Computed values

Task: estimate the WC result for Mg2Y3Al [P-3m1].
Answer: density of states within about 0.4 eV of the Fermi energy 0.883 states/eV per atom

Task: estimate the GGA-PBEsol result for Au2NiRu [P4mm, no. 99].
Answer: mean atomic volume 14 Å3/atom

Task: estimate the GGA-PBEsol result for ordered In0.5Ga0.5As [P3m1, no. 156] (2 + 2 superlattice).
Answer: Hill shear modulus 30.42 GPa, E_VRH 78.11 GPa, νH 0.284, calculated Vickers hardness (empirical relation) 4.593 GPa, speed of sound (longitudinal, polycrystalline) 4.301 km s⁻¹ and polycrystalline transverse sound velocity 2.362 km s⁻¹

Q: What does PET-MAD-S 1.6 (machine-learned potential) give for S3TaTe [Ama2, no. 40]?
A: The E_f is -0.6 eV per atom.

Q: What does GGA-PBEsol give for MgRuZn [Amm2]?
A: The mean atomic volume is 15 Å3/atom.

Task: estimate the vdW-DF-cx result for BiInO8V2 [P2/c, no. 13] (2 + 2 superlattice).
Answer: electron band mass 1.30 mₑ

Q: What does N12 give for CaCoAuSiGe [Imm2] (1 + 1 superlattice)?
A: The calculated energy gap is 0.0 eV.

Task: estimate the MS1 result for RbAlAs [C2/m].
Answer: direction-averaged hole mass mh (harmonic mean) 0.489 mₑ

Task: estimate the OFR2 result for ordered AlSb0.5As0.5 [P-6m2, no. 187] (1 + 1 superlattice).
Answer: E_f -0.1 eV per atom

Q: What does AM05 give for Co2MgSi2Zn3 [P3m1, no. 156]?
A: The calculated energy gap is 0.0 eV.

Task: estimate the EV93 result for Cd4HgMgSe4Te2 [Pmn21, no. 31] (2 + 2 superlattice).
Answer: electron band mass 0.11 mₑ

Q: What does HSE give for BiSbTe2U2 [P-4m2, no. 115] (1 + 1 superlattice)?
A: The total magnetic moment per atom is 1.0 μB per atom.

Task: estimate the mBJ result for ordered In0.5Ga0.5P [P-421m, no. 113] (2 + 2 superlattice).
Answer: direction-averaged hole mass mh (harmonic mean) 0.382 mₑ

Q: What does PET-OMat-S (machine-learned potential) give for N2ScY [P4/mmm, no. 123] (3 + 3 superlattice)?
A: The Hill shear modulus is 129.0 GPa, the E_VRH is 307.9 GPa, the νH is 0.194, the speed of sound (longitudinal, polycrystalline) is 8.173 km s⁻¹, the polycrystalline transverse sound velocity is 5.038 km s⁻¹ and the θD^el is 699.8 K.

Task: estimate the TASK result for RbBaP [F-43m] (remark: doubtful).
Answer: direction-averaged hole mass mh (harmonic mean) 1.422 mₑ

Task: estimate the rMS-RPBEl result for Al3CuPtRu [Cmmm, no. 65] (1 + 1 superlattice).
Answer: density of states within about 0.4 eV of the Fermi energy 0.357 states/eV per atom

Q: What does GGA-PBEsol give for PtRuV2 [Pmmm, no. 47] (2 + 2 superlattice)?
A: The density of states within about 0.4 eV of the Fermi energy is 1.114 states/eV per atom.

Task: estimate the r²SCAN result for Au2Cd2Cu2Pd [Pm, no. 6] (2 + 2 superlattice).
Answer: calculated density 11.75 g/cm^3, average nearest-neighbor distance 2.633 Å, unit cell dimension a 7.858 Å, b-axis length 3.890 Å, cell parameter along the c axis 7.880 Å and angle between the a and c axes of the conventional cell 90.47 °

Task: estimate the MS-PBEl result for SiTi3 [Pmmn, no. 59] (remark: doubtful: the average over energy may be far from the value at the Fermi level itself, and can even change the other way).
Answer: density of states within about 0.4 eV of the Fermi energy 0.867 states/eV per atom

Task: estimate the RPA@r²SCAN result for ordered Cd0.5Hg0.5S [R-3m, no. 166].
Answer: E_f -0.4 eV per atom

Task: estimate the r²SCAN result for Cu3Ir [P63/mmc, no. 194].
Answer: calculated density 12.92 g/cm^3, average nearest-neighbor distance 2.579 Å, unit cell dimension a 5.198 Å, cell parameter along the c axis 4.207 Å and mean bond length at the Cu site for 12-fold coordination 2.590 Å

Task: estimate the MACE-MPA-0 (machine-learned potential) result for tin ditelluride (SnTe2) [P63mc, no. 186].
Answer: E_f -0.1 eV per atom

Q: What does MS2 give for As2BiLa2Pd2Rh2Sb [P4mm, no. 99] (1 + 1 superlattice)?
A: The density of states within about 0.4 eV of the Fermi energy is 0.419 states/eV per atom.

Task: estimate the r²SCAN result for Sr2La2LiCuS2Te4 [C2/m] (2 + 2 superlattice).
Answer: mean atomic volume 29 Å3/atom